- Mg2IrTcO6 (R3, no. 146): DFT-r2SCAN cell volume per atom 10 A^3/atom
- Na4Ca(CN2)3 (Im-3m, no. 229): DFT-r2SCAN cell volume per atom 13 A^3/atom